Computed values

With r2SCAN+D3(BJ), we obtain for Bi4SSeTe4 (Pm, No. 6) a mean distance between the bismuth site and the 6 closest atoms of 3.090 angstrom.